First-principles data

Calculations on a (2 1 0)-oriented surface of Cd4BeSe5 in I-4, tetragonal (outermost layer Se, subsurface Cd4BeSe3, from the bulk band edges) with hybrid DFT (HSE06) yield an E_vac − E_VBM of 6.3 eV.
With DFT (r2SCAN), we obtain for a (1 1 0)-oriented surface of MgRuO4 in P2/c, monoclinic (outermost layer 4 O, subsurface Mg2Ru2, from the bulk band edges) an E_vac − E_VBM of 6.1 eV.
With DFT (r2SCAN), we obtain for the (010) surface of Ag2CdZn3Ga2S8 in P1 (ending in S over Ag, from the bulk band edges) an E_vac − E_VBM of 6.3 eV.
Calculations on the (10-1) surface of BiTa3O9 in P21/m (ending in Bi over 2 O, from the bulk band edges) with hybrid DFT (HSE06) yield an E_vac − E_VBM of 7.2 eV.